Crystal, System, Functional, Remark, Result
cubic In2O3, "C at the O position neighboring Sn at the In position, charge 0, spin 1/2, on the In site with 6 O at a mean 2.18 Å, about C1 symmetry, nucleus: In with 1 C at 2.15 Å and 5 O at 2.19 to 2.29 Å, 2.15 Å from the atom with the most spin", r²SCAN on HSE06 geometries, the isotropic part lacks core polarization, ¹¹⁵In isotropic hyperfine constant -157 MHz; ¹¹⁵In dipolar hyperfine coupling T (A∥ = A_iso + 2T) 5.55 MHz
the aqueous equilibrium [Hf(C2H3O2)(OH)(H2O)4]²⁺ + C2H4O2 ⇌ [Hf(C2H3O2)2(H2O)4]²⁺ + H2O, "ligand, in any protonation state: acetate", ωB97M-V/C-PCM//B3LYP-D4 with no outer waters, "not checked against measurements, and ωB97M-V/SMD's mean absolute error on binding constants is 9.3 log units", log K at 25 °C 1.2